Computed values

Within TASK, V_O + N near the interface of a-SiO$_2$ on a-InGaZnO$_4$ (model 2) (0.5 Å into the a-InGaZnO$_4$ from interface 2) (remark: one site in one model; a metastable level in HSE06; the glass itself may hold the carrier; the same calculation in HSE06 missed its lab check) is found to have a (+1/0) charge transition level above the VBM of amorphous InGaZnO$_4$ of 0.46 eV and a (0/-1) charge transition level above the VBM of amorphous InGaZnO$_4$ of 0.35 eV.

an O vacancy near the interface of amorphous Al2O3 on amorphous InGaZnO4 (2.4 Å into the amorphous InGaZnO4 from interface 1) was studied in HSE06 (remark: one site in one model; one charge is only metastable; the glass itself may hold the carrier; a nearby site is lower; a lower state of another sort isn't counted; a lower structure may be missing; this method missed its lab check), where its (+2/+1) charge transition level above the VBM of amorphous InGaZnO$_4$ equals 2.96 eV and its (+2/0) charge transition level above the VBM of amorphous InGaZnO$_4$ equals 2.66 eV.